Calculated properties

compound  system  functional  Si-Sb distance (bond to the leaving group) [Å]  magnitude of the imaginary frequency [cm-1]  Si-F distance (forming bond) [Å]  angle between the forming bond and the bond to the leaving group [degrees]
second transition state in the aqueous cleavage of the Si-Sb bond of SiF3-SbH2 (a cluster model of antimony-doped silicon) by HF2⁻  3 further explicit waters, etchant at 1 mol/L, associative path; at this point: Si-F forms and H transfer  B3LYP-D4/C-PCM  2.637  144  2.357  82